DFT results

With DFT (r2SCAN), we obtain for an In atom (bonded to 5 O; 3.39 Å from the defect) at an O vacancy holding one H (charge +1; as H on metal; the missing O was bonded to 3 In; nearest metals In at 2.1 Å, In at 2.2 Å, In at 2.9 Å, In at 3.5 Å and Zn at 3.6 Å) in amorphous InZnO_x (In/Zn = 1/5) (remark: such values missed their lab check, which had only other elements; a learned potential made the glass) a quadrupole coupling C_Q of ¹¹⁵In of 246 MHz and a field-gradient asymmetry η of 0.84. Calculations on the TaC(001)/Rh(111) (rock-salt/fcc) heterostructure (bottom-up sequence, lattice matching 3:5 (surface cells), largest strain 2.2%, in-plane rotation of close-packed rows 14° per successive crystal) with DFT-PBEsol (remark: the same calculation in r2SCAN missed its lab check; an idealized interface) yield a work of adhesion (between the lower TaC and the upper Rh) of 3.36 J/m². Calculations on Ta(NMe2)5 adsorbed on amorphous Al2O3 with 7.2 OH per nm² (coverage 0.45 per nm², reacted: TaC10H31N5 (with H from the surface, on O)) with RPBE-D3//r²SCAN+rVV10 (remark: not checked against measurements; one small patch, and a learned potential made the glass; the surface is metastable, as it has a lower form; other products may be lower) yield a reactive adsorption energy from the gas (negative if exothermic) of -1.86 eV. Calculations on single Na adatom on a free-standing pristine 1H-WS2 monolayer (adatom at its binding site) with r²SCAN+rVV10 yield a Bader charge of Na of 0.91 e and a shortest Na-S distance of 2.76 Å. With hybrid DFT (HSE06), we obtain for Ru on Cd's site in zinc-blende CdS in F-43m (remark: less sure for a partly filled d or f shell) a transition level above valence band (+2/+1) of 0.73 eV, a transition level below conduction band (+2/+1) of 1.38 eV, a transition level above valence band (+1/0) of 1.08 eV and a transition level below conduction band (+1/0) of 1.03 eV. Calculations on SiHF3 adsorbed on Si/Ti-terminated Ti5Si3(0001) with rev-vdW-DF2 (remark: this method missed its lab check; the program warned about an electronic state) yield an adsorption energy (negative if bound) of -1.89 eV and a formation energy (against HF(g), SiH4(g) and H2(g)) of -5.80 eV. With ωB97M-V/C-PCM//B3LYP-D4, we obtain for the Ge wet-etch step modeled by Ge-Ge cleavage of the Ge(GeH3)2(OH)-GeH3 cluster with HF in water (extra explicit H2O: 3, etchant: 1 mol/L, pathway: direct, no adduct) (remark: this method missed its lab check; in ωB97M-V/SMD it lies below a neighboring minimum, so is no barrier from that side) a Gibbs energy of the second transition state relative to the separated reactants (H transfer, 25 °C) of 134.1 kJ/mol. With PBEsol ΔSCF on r²SCAN+rVV10 geometries, we obtain for a C atom (in C2H6Ga; bonded to 3 H and Ga; one of 2 alike) of reacted GaMe3 (split into C2H6Ga (on O) and CH3 (on Ga)) on amorphous InGaZnO4 bearing 6.9 OH groups per square nanometer (surface coverage 0.86 nm⁻²) (remark: not checked against measurements; one small patch, and a learned potential made the glass; the surface is metastable, as it has a lower form; other products may be lower) a core-level C 1s binding-energy shift (relative to C bonded to 3 H and Ga in gaseous GaMe3) of -1.03 eV. With r²SCAN+rVV10, we obtain for the reaction Hf(NMe2)4 → Hf(NMe2)3* + NMe2* (dissociative adsorption) on uncovered β-Ga2O3(010) (surface supercell of 1.37 nm²) (remark: the saddle may be that of another motion) a Bader charge of the reacting Ga atom at the transition state of 1.88 e, a Bader charge of the reacting O atom at the transition state of -1.33 e, a Bader charge of the reacting Hf atom at the transition state of 2.56 e and a Bader charge of the reacting N atom at the transition state of -1.27 e. Calculations on amorphous indium-gallium oxide with a cation ratio of In:Ga = 1:5 with DD-PBE0 (remark: a learned potential made the glass) yield an electronic dielectric constant of 3.36. With r²SCAN on r²SCAN+rVV10 geometries, we obtain for intact adsorbed GaMe3 on α-quartz SiO2(0001) with 9.7 geminal silanols per nm² (coverage 0.70 per nm²) a shift of the vacuum level by the adsorbate (relative to the adsorbate-free surface) of 0.10 eV. Calculations on c-BN (RTA solution of the Boltzmann transport equation at 300 K) with r²SCAN + Boltzmann transport (3- and 4-phonon and isotope scattering) yield a phonon mean free path (below which 10% of the heat is carried) of 74 nm, a phonon mean free path (below which 50% of the heat is carried) of 280 nm and a phonon mean free path (below which 90% of the heat is carried) of 6200 nm. Calculations on ZrO2 (monoclinic, P21/c) (pinned to the (101) surface mesh of the polar phase at -3% biaxial strain, own lowest-energy film orientation) with DFT-PBEsol (remark: not checked against measurements; the monoclinic phase is strongly distorted) yield a shortest edge of the pseudocubic cell of 4.899 Å, a middle edge of the pseudocubic cell of 5.223 Å and a longest edge of the pseudocubic cell of 5.469 Å. Calculations on a Si atom (bonded to 2 H and 2 N, and to Co of the surface) of intact adsorbed SiH2(NEt2)2 on bare CoSi2(111), ending in a Si-Co-Si trilayer (coverage 0.91 per nm²) with r²SCAN ΔSCF on r²SCAN+rVV10 geometries (remark: its lab check passed, but had no case like this; partly dissociated, with a bond stretched by over 18%; at best metastable, as a reacted form is lower) yield a core-level Si 2p3/2 binding energy (from the Fermi level, calibrated to one measured line) of 99.85 eV, a core-level Si 2p3/2 binding-energy shift (relative to the substrate's own line) of 0.47 eV, an initial-state part of the Si 2p3/2 shift (relative to the substrate's own line) of -0.25 eV and a final-state (screening) part of the Si 2p3/2 shift (relative to the substrate's own line) of 0.72 eV. With optB88-vdW on rev-vdW-DF2 geometries, we obtain for an ordered monolayer of the carboxylic acid C9H18O2 (R-COOH → RCOO* + ½ H2, R = octyl) on Au(111) (clean surface) (molecular coverage 3.92 nm⁻², 2 per periodic cell) (remark: not checked against measurements; noisy by about 0.05 eV; without the herringbone reconstruction) a work function of the uncoated surface of 5.51 eV. Calculations on an In atom (with a share of the trapped electrons; neighbours O at 2.09, 2.25, 2.34 and 2.45 Å; nearest metal Ga at 2.61 Å; 1.09 Å from the defect) at an O vacancy (charge 0; the missing O was bonded to 1 In and 2 Ga; nearest metals In at 1.1 Å, Ga at 1.5 Å, Ga at 3.2 Å, Ga at 3.3 Å and Ga at 3.4 Å) in amorphous 1:4:1 indium-gallium-zinc oxide with HSE06 on r²SCAN geometries (remark: such values missed their lab check, which had only other elements; a learned potential made the glass; includes a lasting rearrangement of the glass) yield a quadrupole coupling C_Q of ¹¹⁵In of -511 MHz and a field-gradient asymmetry η of 0.12. With rev-vdW-DF2, we obtain for the band of the umbrella of GeH3 bonded to Si (one mode per cell) at the reacting site before the step GeH3* → GeH* + H2(g) (at two bonded surface atoms (Si-GeH3 and Si-H)) on otherwise H-terminated Si(110) (simulation cell of 1.3 nm²) a harmonic wavenumber of 757 cm-1. With DFT-PBEsol, we obtain for BaOs2P2 in I4/mmm (r2SCAN structure) a ballistic conductance per area (across the (001) plane) of 0.212 ×10¹⁵ S/m², a ballistic conductance per area (across the (100) plane) of 0.373 ×10¹⁵ S/m², a ballistic conductance per area (across the (110) plane) of 0.358 ×10¹⁵ S/m², a ballistic conductance per area (across the (101) plane) of 0.362 ×10¹⁵ S/m² and a ballistic conductance per area (across the (111) plane) of 0.353 ×10¹⁵ S/m². Calculations on the surface vacancy on fcc Cu(111) (unreconstructed surface, larger 150-site supercell) with RPBE (remark: not checked against measurements) yield a formation energy (against the bulk) of 0.74 eV. Calculations on the reaction [C2H5S]* + MoCl5 → Cl* + [C2H5S]MoCl4 at a full inhibitor layer of ethanethiol (bound by EtSH → C2H5S* + ½ H2; 5.9 per nm²) on bare (110) face of molybdenum (surface cell area 1.54 nm², p = 10 Pa) with transition-state theory on optB88-vdW//r²SCAN+rVV10 (remark: not checked against measurements; each molecule is taken to wait as the bound ion; from a constrained structure, not a true saddle; the adsorbed precursor is ionized, so this holds only at about one per cell; the products lie above the transition state; the top may be a constrained point on the way into the layer; with estimated vibrations) yield a Arrhenius activation energy of the reaction from the adsorbed state (400 °C) of 1.63 eV and a log10 of the rate constant of the reaction from the adsorbed state in s⁻¹ (400 °C) of 0.2. Calculations on a Cu-on-Ge substitution in zinc-blende Ge0.5Si0.5 (ordered structure, -1 charge state, defect concentration 1×10²⁰ cm⁻³, electron-phonon scattering neglected) with HSE06 (partly with r²SCAN force constants) + T-matrix and Boltzmann transport (remark: the same calculation in r2SCAN missed its lab check on dopants that give free carriers; rough, as its electronic state depends on the k-points; the real, disordered material conducts heat much less well; the force constants are rough) yield a mean phonon-defect scattering rate from the mass change alone (0.5 THz) of 0.00015 ns⁻¹, a mean phonon-defect scattering rate from the mass change alone (1 THz) of 0.0025 ns⁻¹, a mean phonon-defect scattering rate from the mass change alone (1.5 THz) of 0.015 ns⁻¹, a mean phonon-defect scattering rate from the mass change alone (2 THz) of 0.061 ns⁻¹, a mean phonon-defect scattering rate from the mass change alone (3 THz) of 0.90 ns⁻¹ and a mean phonon-defect scattering rate from the mass change alone (4 THz) of 1.8 ns⁻¹. With r²SCAN + a Boltzmann size-effect model, we obtain for V3PN in Cmcm, #63 (monocrystalline with (100) top facet, current flow along [001], zero surface specularity) (remark: not checked against measurements; its bulk resistivity comes from a calculation that missed its lab check; the mean free path is too short for Boltzmann transport to be reliable) a thin-film resistivity at 295 K (5 nm thick) of 59.8 μΩ cm, a thin-film resistivity at 295 K (10 nm thick) of 55.5 μΩ cm and a thin-film resistivity at 295 K (20 nm thick) of 53.5 μΩ cm. With DFT (r2SCAN), we obtain for a Ga atom (bonded to 4 O; 3.69 Å from the defect) at an O vacancy (charge +2; the missing O was bonded to 4 In; nearest metals In at 2.1 Å, In at 2.2 Å, In at 2.5 Å, In at 2.7 Å and Ga at 3.7 Å) in amorphous InGaO_x (In/Ga = 1/1) (remark: such values missed their lab check; a learned potential made the glass) a quadrupole coupling C_Q of ⁷¹Ga of 13.3 MHz and a field-gradient asymmetry η of 0.67. Calculations on the reaction O-H* + HfCp(NMe2)3 → O-Hf(C5H5)(NMe2)2* + HNMe2 (HfCp(NMe2)3 = (cyclopentadienyl)tris(dimethylamido)hafnium) at a full inhibitor layer of butanoic acid (bound by nPrCOOH + OH* → C4H7O2* + H2O; 5.0 per nm²), less one molecule per cell, on amorphous HfO2 surface bearing 6.7 OH groups per nm² (supercell area of 1.19 nm²) with r²SCAN+rVV10 (remark: a surface atom is drawn up, over an unknown barrier; an unconfirmed saddle; one patch of a glass that a learned potential made) yield a Bader charge of the reacting O atom at the transition state of -1.31 e, a Bader charge of the reacting H atom at the transition state of 0.55 e, a Bader charge of the reacting Hf atom at the transition state of 2.42 e and a Bader charge of the reacting N atom at the transition state of -1.23 e. Calculations on the reaction cyclo[CCCH(O)CHCH]* → CCHCHCH(C)O* on Ru(10-11) with rev-vdW-DF2 (remark: not checked against measurements) yield a reaction energy (each species adsorbed separately) of -0.76 eV. Calculations on gaseous PH(tBu)⁺ (singlet, rearranged, cation of: (tert-butyl)hydridophosphorus) with ωB97X-D3(BJ) yield a Hirshfeld charge on the P atom of 0.39 e. With PBE0-D3(BJ) on r²SCAN+rVV10 geometries, we obtain for the reaction P-O + H2 → P-H + H-O of one molecule with one P-O bond in Si28B6P4O75 glass (a borophosphosilicate with Si, B and P in the atomic proportions 14:3:2) (search over bonds of this kind, lowest result) (remark: the same calculation in r2SCAN+rVV10 missed its lab check on reaction energies; the glass is a bond-switching model) a reaction energy (from the free gas and the empty glass, negative if favourable) of -0.28 eV. With RPBE//rev-vdW-DF2, we obtain for the reaction SiCl3CH3* → CH3* + SiCl3* on Si-terminated NbSi2(10-12) (remark: a lower path, on which other bonds change too, may exist; only an estimate, as no saddle converged; the reactant is unbound in this method, so this means little) an activation barrier from the adsorbed reactant of 2.00 eV. With DD-PBE0 on HSE06 geometries, we obtain for O on P's site in zinc-blende InP in F-43m (charge 0, spin 1/2, about Td symmetry, nucleus: P with 4 In at 2.56 Å, 7.23 Å from the atom with the most spin, mean of 12 alike, the higher in isotropic coupling's size of 2 such) (remark: the isotropic part lacks core polarization) an isotropic ³¹P hyperfine coupling a of 3.72 MHz and an axial ³¹P hyperfine coupling b (A∥ = a + 2b) of 0.47 MHz. With scalar-relativistic LDA, we obtain for an isolated neutral Cr–Pt atom pair (lowest state found, head-on (180° c.m. scattering), c.m. energies) (remark: not checked against measurements; lacks spin-orbit coupling, which matters here) a distance of closest approach (at 1 eV) of 1.649 Å, a distance of closest approach (at 3 eV) of 1.593 Å, a distance of closest approach (at 10 eV) of 1.469 Å, a distance of closest approach (at 30 eV) of 1.293 Å and a distance of closest approach (at 100 eV) of 1.067 Å. Calculations on an In atom (bonded to 6 O at 2.01 to 2.48 Å) in a-In2O3 (pristine structure from quench run 1) with r²SCAN with semicore states (remark: such values missed their lab check, which had only other elements; a learned potential made the glass) yield a quadrupole coupling C_Q of ¹¹⁵In of -275 MHz. With rev-vdW-DF2//r²SCAN+rVV10, we obtain for the etch step *IrBr + *Br → IrBr2(g) (the Ir is an adatom, and takes Br from the terrace) on Ir(111) with 1.0 Br per nm² on its terrace (1.02 nm² cell) (remark: not checked against measurements; the open-shell product is less sure; the saddle may be that of another motion) an overall barrier (largest rise from any state to a later one, desorption included) of 4.91 eV.